Hf6Ni2CO [C2/m] | HSEsol (remark: doubtful: it includes the strain energy of another functional's geometry) | energy of mixing from Hf3NiC and Hf3NiO in the Cmcm structure -27.87 meV/atom